Calculated properties

Calculations on SrNi2(AsO4)2 [I41cd] with r2SCAN+U yield a bulk modulus of 108 GPa.
With r2SCAN, we obtain for Zr4SnC2 [Cmcm] a bulk modulus of 156 GPa.